DFT results

Task: estimate the DFT-r2SCAN result for FeSi-type OsSi in P213.
Answer: mean Os Bader volume 18.1 Å^3 and mean Si Bader volume 8.8 Å^3

Task: estimate the r²SCAN shifted to the HSE06 gap result for AgPdO2 in P2/m.
Answer: computed blueshift of the absorption onset from the bandgap 0.57 eV, direct-transition absorption onset at α = 10 × 10⁴ cm⁻¹ 2.06 eV, optical absorption coefficient for vertical transitions at a wavelength of 589 nm 12 per μm and photovoltaic efficiency limit of a 0.5 μm film from direct optical transitions 16.4 %

Q: What does DFT-r2SCAN give for La3Rh8Au in R-3m?
A: The number of 5d electrons per lanthanum atom in filled states is 2.2, the centre of gravity of the occupied La 5d states with respect to the Fermi energy is -2.55 eV, the number of 4f electrons per lanthanum atom in filled states is 0.2, the centre of gravity of the occupied La 4f states with respect to the Fermi energy is -1.79 eV, the number of 4d electrons per rhodium atom in filled states is 8.2 and the centre of gravity of the occupied Rh 4d states with respect to the Fermi energy is -2.39 eV.

Q: What does DFT-r2SCAN give for Bi2CuAlS5 in Cmc21?
A: The r2SCAN gap without SOC is 0.94 eV.